Calculated properties

[GW (G0W0 from r²SCAN)] ScIn3C3 (P63/mmc): theoretical minimum direct band gap = 0.992 eV
[r²SCAN+rVV10] C4H10Cl2N10Zn (C2/c), pressure: 8 GPa: theoretical minimum direct band gap = 4.663 eV